{"compound": "AlSrGe", "space_group": "#187", "system": "DFT-r2SCAN optimised crystal structure", "method": "r²SCAN+SOC + Boltzmann transport with a constant mean free path", "remark": "the same calculation in r2SCAN missed its lab check; the lattice has imaginary phonons at 295 K in one or more functionals; the mean Hall coefficient's sign depends on the scattering that is assumed", "ordinary weak-field Hall coefficient at 295 K (negative if electron-like) (field along a) [×10⁻¹⁰ m³/C]": -0.344, "ordinary weak-field Hall coefficient at 295 K (negative if electron-like) (field along c) [×10⁻¹⁰ m³/C]": -2.71, "ordinary weak-field Hall coefficient at 295 K (negative if electron-like) (averaged over directions) [×10⁻¹⁰ m³/C]": -1.13}
{"compound": "a Si dangling bond (backed by two Si and one O) near the interface of SiO2 on Si0.75Ge0.25(001) strained to Si", "system": "0.7 Å into the Si0.75Ge0.25 from interface 2, total charge +1, reaction: among the atoms of Si-H + H on an anion, a step that breaks O-H and forms H-H", "method": "HISS + transition-state theory with a kT/h prefactor", "remark": "one path at one site in one model; a more direct path may be much lower; the H2 is bound to the site; the same calculation in HSE06 missed its lab check", "log10 of the zero-point-corrected forward rate per second (at 125 °C)": 10.9, "log10 of the zero-point-corrected forward rate per second (at 400 °C)": 11.9}
{"compound": "non-crystalline In–Ga–Zn oxide with [In]:[Ga]:[Zn] = 3:1:2", "system": "In atom (neighbours O at 2.07, 2.09, 2.11, 2.18 and 2.21 Å; nearest metal In at 3.17 Å; 2.94 Å from the defect) at interstitial H (charge +1; as a hydroxyl; nearest metals Zn at 2.2 Å, Ga at 2.5 Å, In at 2.6 Å, In at 2.9 Å and In at 2.9 Å)", "method": "r²SCAN", "remark": "such values missed their lab check, which had only other elements; a learned potential made the glass", "quadrupole coupling C_Q of ¹¹⁵In [MHz]": 269, "field-gradient asymmetry η": 0.43}
{"compound": "reaction Ni(EtCp)* → Ni(cyclo[C(CHCH3)CHCHCHCH])* + H* on Ni/Si-terminated NiSi(111)", "method": "r²SCAN+rVV10//rev-vdW-DF2", "remark": "the same calculation in rev-vdW-DF2 missed its lab check; the barrier may be too low, as DFT didn't follow the whole path", "activation barrier from the adsorbed reactant [eV]": 0.72}
{"compound": "gaseous CH3C(CH2)CH3", "method": "PBE0-D3(BJ)", "shortest C-H distance [Å]": 1.080, "longest C-H distance [Å]": 1.09, "shortest C-C distance [Å]": 1.330, "longest C-C distance [Å]": 1.50}
{"compound": "amorphous Si3N4 with 4.3 NH2 and 4.3 NH per nm²", "system": "reaction N-H* + TiCl4 → N-TiCl3* + HCl at a full inhibitor layer of acetic acid (bound by AcOH + NH2* → C2H3O2* + NH3; 4.3 per nm²), 1.16 nm² cell, gas at 10 Pa", "method": "transition-state theory on r²SCAN+rVV10", "remark": "not checked against measurements; its edge-sharing tetrahedra may be unusually reactive; one patch of a glass that a learned potential made; the slab has a lower form; with estimated vibrations", "Arrhenius activation energy of the reaction from the adsorbed state (250 °C) [eV]": 1.32, "log10 of the prefactor of the reaction from the adsorbed state in s⁻¹ (250 °C)": 13.1, "log10 of the rate constant of the reaction from the adsorbed state in s⁻¹ (250 °C)": 0.3, "log10 of the reverse rate constant in s⁻¹ (250 °C)": 9.0, "log10 of the reaction probability per collision (250 °C)": -6.6}
{"compound": "gas-phase dissociation MgH(vinyl)⁺ → MgH + C2H3⁺", "method": "ωB97M-V//ωB97X-D3(BJ)", "remark": "not checked against measurements", "dissociation energy at 0 K [eV]": 3.04}
{"compound": "the aqueous cleavage of the Ge-O bond of GeCl3-OGeH3 (a cluster model of GeO2) by HF2⁻", "system": "3 further explicit waters, etchant at 1 mol/L, associative path", "method": "ωB97M-V/SMD//B3LYP-D4", "remark": "this method missed its lab check", "electronic energy of the reactant complex relative to the separated reactants [kJ/mol]": -30.2, "electronic energy of the first intermediate relative to the separated reactants (adduct) [kJ/mol]": -68.0, "electronic energy of the second transition state relative to the separated reactants (Ge-O forms and H transfer) [kJ/mol]": -49.2, "electronic energy of the second intermediate relative to the separated reactants (adduct) [kJ/mol]": -78.9, "electronic energy of the third transition state relative to the separated reactants (2 H transfers) [kJ/mol]": -64.4, "electronic energy of the third intermediate relative to the separated reactants (adduct) [kJ/mol]": -79.0}